formula  space group  theory  theoretical density [g/cc]  formation energy with respect to competing phases [meV per atom]  cohesive energy per atom [eV/atom]  Fermi-level density of states [per eV per atom]
MoRh$_{2}$Cu  P2/m  DFT (r2SCAN)  11.16  27  5.27  0.61